Simulation summary

Calculations on a 5-layer stack of BN in Ab Ca Ac Ca Ab stacking (stacking written from the bottom layer up, anion sites capitalized) with optB86b-vdW (remark: not checked against measurements; this method probably binds layers somewhat too strongly) yield an interlayer binding energy per unit area per interface of 25.47 meV/Å^2.